ordered Hf0.25Zr0.75Br2 (R3m, no. 160)
functional: rVV10
E_f: -1.51 eV per atom

W3Se2Te4 (P3m1, no. 156)
functional: r2SCAN+rVV10
E_f: -0.22 eV per atom

CdInPS (R3m, no. 160)
functional: RPA@r2SCAN
E_f: -0.57 eV per atom

VAu4 (I4/m, no. 87)
functional: AM05
remark: not the ground state; doubtful: it includes the strain energy of another functional's geometry
E_f: 0.01 eV per atom